DFT results

La₂Ag₃InAl₄ [P4̄m2] | DFT-r2SCAN | mean Bader charge on lanthanum atoms 1.48 e | mean Bader charge on silver atoms -1.80 e | mean Bader charge on indium atoms -0.85 e | mean Bader charge on aluminum atoms 0.82 e
ErRuSi [Pnma] | DFT-r2SCAN | mean Bader charge on erbium atoms 1.54 e | mean Bader charge on ruthenium atoms -1.26 e | mean Bader charge on silicon atoms -0.28 e
Y3Zn8 [Immm] | DFT-r2SCAN | mean Bader charge on yttrium atoms 1.65 e | mean Bader charge on zinc atoms -0.62 e
Ba₂Zn₆Ga₃ [P6̄2m] | DFT-r2SCAN | mean Bader charge on barium atoms 1.21 e | mean Bader charge on zinc atoms -0.14 e | mean Bader charge on gallium atoms -0.53 e
CaIr₂SiAs [P4/nmm] | DFT-r2SCAN | mean Bader charge on calcium atoms 1.43 e | mean Bader charge on iridium atoms -1.27 e | mean Bader charge on silicon atoms 1.10 e | mean Bader charge on arsenic atoms 0.00 e
YPd₄Ge₂ [P4₂/mnm] | DFT-r2SCAN | mean Bader charge on yttrium atoms 1.80 e | mean Bader charge on palladium atoms -0.46 e | mean Bader charge on germanium atoms 0.02 e
Rb2KAg3P2 [R-3m] | r2SCAN+rVV10 | mean Bader charge on rubidium atoms 0.73 e | mean Bader charge on potassium atoms 0.81 e | mean Bader charge on silver atoms -0.10 e | mean Bader charge on phosphorus atoms -0.99 e
C16H17BrClNO2 [P-1] | r2SCAN+rVV10 | mean Bader charge on carbon atoms 0.16 e | mean Bader charge on hydrogen atoms 0.09 e | mean Bader charge on oxygen atoms -1.21 e | mean Bader charge on nitrogen atoms -1.27 e | mean Bader charge on bromine atoms -0.11 e | mean Bader charge on chlorine atoms -0.29 e
Si₂H₆S [Pbcn] | r2SCAN+rVV10 | mean Bader charge on silicon atoms 2.73 e | mean Bader charge on hydrogen atoms -0.68 e | mean Bader charge on sulfur atoms -1.41 e
Y₂Ni₂Ge [C2/c] | DFT-r2SCAN | mean Bader charge on yttrium atoms 1.55 e | mean Bader charge on nickel atoms -1.02 e | mean Bader charge on germanium atoms -1.07 e
LaCuAsP [I4/mmm] | DFT-r2SCAN | mean Bader charge on lanthanum atoms 1.61 e | mean Bader charge on copper atoms 0.19 e | mean Bader charge on arsenic atoms -0.61 e | mean Bader charge on phosphorus atoms -1.20 e
RuTa3S6 [P6322] | DFT-r2SCAN | mean Bader charge on ruthenium atoms 0.65 e | mean Bader charge on tantalum atoms 1.68 e | mean Bader charge on sulfur atoms -0.95 e
KBaAmO₄ [I4mm] | DFT-r2SCAN | mean Bader charge on potassium atoms 0.84 e | mean Bader charge on barium atoms 1.58 e | mean Bader charge on americium atoms 2.39 e | mean Bader charge on oxygen atoms -1.20 e
AgInSnSe3 [Cmcm] | r2SCAN+rVV10 | mean Bader charge on silver atoms 0.22 e | mean Bader charge on indium atoms 1.23 e | mean Bader charge on tin atoms 0.91 e | mean Bader charge on selenium atoms -0.79 e
HfZrAg₃ [P4/nmm] | DFT-r2SCAN | mean Bader charge on hafnium atoms 0.83 e | mean Bader charge on zirconium atoms 1.47 e | mean Bader charge on silver atoms -0.75 e
Li₂Ba₂US₅ [C2/m] | DFT-r2SCAN | mean Bader charge on lithium atoms 0.88 e | mean Bader charge on barium atoms 1.50 e | mean Bader charge on uranium atoms 2.10 e | mean Bader charge on sulfur atoms -1.37 e
Au₅Ga₄ [I4/m] | DFT-r2SCAN | mean Bader charge on gold atoms -0.57 e | mean Bader charge on gallium atoms 0.71 e
Ag₂ZnGeTe₄ [I4̄2m] | r2SCAN+rVV10 | mean Bader charge on silver atoms 0.12 e | mean Bader charge on zinc atoms 0.59 e | mean Bader charge on germanium atoms 0.48 e | mean Bader charge on tellurium atoms -0.33 e
AlB2-type thorium disilicide | DFT-r2SCAN | mean Bader charge on thorium atoms 1.66 e | mean Bader charge on silicon atoms -0.83 e
Pd₁₅InSn₄ [P4/mmm] | DFT-r2SCAN | mean Bader charge on palladium atoms -0.29 e | mean Bader charge on indium atoms 0.84 e | mean Bader charge on tin atoms 0.88 e
Sc₅MnRh₆ [Immm] | DFT-r2SCAN | mean Bader charge on scandium atoms 1.57 e | mean Bader charge on manganese atoms 0.67 e | mean Bader charge on rhodium atoms -1.42 e
Li4IBrCl2 [Pmn21] | r2SCAN+rVV10 | mean Bader charge on lithium atoms 0.90 e | mean Bader charge on iodine atoms -0.86 e | mean Bader charge on bromine atoms -0.90 e | mean Bader charge on chlorine atoms -0.92 e
MgAg₃Ga₂ [Cmmm] | DFT-r2SCAN | mean Bader charge on magnesium atoms 1.59 e | mean Bader charge on silver atoms -0.44 e | mean Bader charge on gallium atoms -0.13 e
DyPdTl [P-62m] | DFT-r2SCAN | mean Bader charge on dysprosium atoms 1.59 e | mean Bader charge on palladium atoms -1.10 e | mean Bader charge on thallium atoms -0.50 e